First-principles data

Task: estimate the r2SCAN+rVV10 result for tetragonal tungstia in P4/nmm.
Answer: crystal elongation from the Wulff construction 1, Wulff shape flatness 1.771, fractional area of the dominant set of symmetry-equivalent faces on the Wulff polyhedron 68 %, mean specific surface energy of the Wulff polyhedron 0.65 J/m2, formation energy of a 5 nm nanoparticle -2.237 eV/atom and degree of sphericity of the equilibrium crystal habit 0.87